Simulation summary

Compound, Space group, Case, Theory, Remark, Result
BaSrZr2O6, Amm2, +1% biaxial strain in the (100) plane, mBJ, doubtful: the result may have an error that comes from the set-up or the analysis, m_e* 0.68 m_e
USn3, Pm-3m, -, LDA (VWN), not the ground state, electronic density of states near the Fermi level (within about 0.2 eV) 1.853 states/eV per atom; average v_F 1.934 10⁵ m/s
CaHfN2, Imma, C2/m order, HSE06, doubtful, theoretical bandgap 0.25 eV
La2Ni4CuSi3, P-4m2, -1.5% biaxial strain in the (110) plane, r2SCAN, -, unit cell dimension a 4.132 Å; c-axis lattice parameter 9.348 Å; volumetric mass density 6.877 g/cc; average nearest-neighbor distance 2.502 Å; minimum distance from Cu to its nearest neighbors 2.389 Å; distance from Cu to its farthest first-shell neighbor 2.389 Å
FeAg7, I4/mmm, -, PBEsol, -, average volume per atom 16.2 Å^3/atom
Ba2GaNbO6, Fm-3m, -, MACE-MPA-0 (machine-learned potential), -, average volume per atom 13.6 Å^3/atom
Cd3SeTe2, P-3m1, -, WC, -, electronic density of states near the Fermi level (within about 0.2 eV) 0.419 states/eV per atom
Rb3CoH6, Fm-3m, -, HSE06, -, average volume per atom 15.6 Å^3/atom